Calculations on SiH4 on the bare TiC(100) surface (coverage 0.82 per nm², intact) with RPBE (remark: at best metastable, as a reacted form is lower in r2SCAN+rVV10) yield a shortest bond length between an Si atom of the adsorbate and an C atom of the surface of 1.88 Å.